hybrid DFT (HSE06) gives BaSrCd2Sb2Br2 (P2/m) (remark: doubtful: it includes the strain energy of another functional's geometry) an energy of mixing ΔE_mix (reference states: SrCdSbBr and BaCdSbBr, both in space group R-3m) of -0.522 meV/atom.